Calculated properties

| Compound | Case | Theory | Remark | Fermi-referenced W 4f7/2 XPS binding energy calibrated to a single measured peak [eV] | W 4f7/2 binding energy shift relative to the substrate peak [eV] | ΔBE_initial(W 4f7/2) vs. substrate peak [eV] | Final-state component of the W 4f7/2 CLS (referenced to the substrate line) [eV] |
|---|---|---|---|---|---|---|---|
| bare W(110) slab | surface W atom (bonded to 10 W, and to 2 F of the adsorbate; 0.1 Å above the adsorbate-free surface's top heavy atom) beside reacted ClF3 (split into Cl (on W) and 3 × F (on W)), surface coverage 0.88 nm⁻² | r2SCAN ΔSCF on r2SCAN+rVV10 geometries | its lab check passed, but had no case like this; other products may be lower | 31.51 | 0.12 | 0.37 | -0.25 |